Calculated properties

* orthorhombic CsLiPuSe3 (Cmcm): r²SCAN+rVV10 calculated band gap with SOC 0.34 eV
* rhombohedral Pd5Pt3 (R-3m): r²SCAN with spin–orbit coupling magnetocrystalline anisotropy K 2.44 MJ/m³, anisotropy energy E_ani 0.23 meV per magnetic atom, magnetocrystalline anisotropy field μ₀H_A 19 T
* monoclinic yttrium orthosilicate (P21/c), iron replacing yttrium, at (0.03, 0.13, 0.23) on a 4e lattice site: r²SCAN with HSE06 band edges (-2/-3) thermodynamic transition level below the conduction band edge 0.12 eV
* tetragonal YZnAsO (P4/nmm), nitrogen replacing oxygen, at the allowed chemical potentials that minimize its formation energy: r²SCAN with HSE06 band edges defect formation energy at mid-gap 0.41 eV